| Crystal | Symmetry | Case | Method | Remark | Result |
|---|---|---|---|---|---|
| gallium(III) arsenide | - | gallium vacancy neighboring tellurium substituting for arsenic, charge -1, spin 1/2, about Cs symmetry, nucleus: Ga with 4 As at 2.45 to 2.48 Å, 2.45 Å from the atom with the most spin, mean of 2 alike | hybrid DFT (HSE06) | sensitive to the k-mesh | net spin on the atom (in its Voronoi cell) 0.019 electrons; net s spin on the atom (in its PAW sphere) -0.002 electrons; net p spin on the atom (in its PAW sphere) 0.008 electrons; net d spin on the atom (in its PAW sphere) 0.008 electrons |
| 4H-silicon carbide | - | technetium substituting for silicon, 4H polytype, charge 0, spin 1/2, on the quasi-cubic site of Si, about C1 symmetry, nucleus: Si with 4 C at 1.87 to 1.89 Å, 3.12 Å from the atom with the most spin | r2SCAN on HSE06 geometries | - | net spin on the atom (in its Voronoi cell) 0.015 electrons |
| monoclinic hafnium dioxide | P2_1/c | yttrium substituting for hafnium neighboring yttrium substituting for hafnium, charge -1, spin 1/2, about C1 symmetry, nucleus: Y with 7 O at 2.17 to 2.34 Å, part of the defect, 2.33 Å from the atom with the most spin | hybrid DFT (HSE06) | a lower, rearranged state exists | net spin on the atom (in its Voronoi cell) -0.005 electrons; net s spin on the atom (in its PAW sphere) -0.001 electrons; net p spin on the atom (in its PAW sphere) -0.004 electrons; net d spin on the atom (in its PAW sphere) -0.007 electrons |
| ordered Hf0.5Zr0.5O2 | Pc | scandium substituting for hafnium neighboring nitrogen substituting for oxygen, polar orthorhombic phase, Hf and Zr in alternate (001) planes, charge +1, spin 1/2, on the O site with 2 Hf and 1 Zr at a mean 2.11 Å, about C1 symmetry, nucleus: Hf with 7 O at 2.08 to 2.29 Å, 3.1 Å from the atom with the most spin | hybrid DFT (HSE06) | - | net spin on the atom (in its Voronoi cell) 0.009 electrons; net s spin on the atom (in its PAW sphere) 0.001 electrons; net p spin on the atom (in its PAW sphere) 0.001 electrons; net d spin on the atom (in its PAW sphere) 0.007 electrons |